We ran rVV10 on SnTa₂S₄Se₂ [C2/m] and found that its volume is 22.6 Å³ per atom.
When TaNbBi₂ [Pmm2] (biaxially strained by +2% in the (010) plane) is calculated with rev-vdW-DF2, the volume is 23.9 Å³ per atom.
When HfSeTe [P6₃mc] is calculated with rVV10, the volume is 29.1 Å³ per atom.
When In₃Ge [I4/mmm] is calculated with DFT-LDA, the volume is 22.9 Å³ per atom.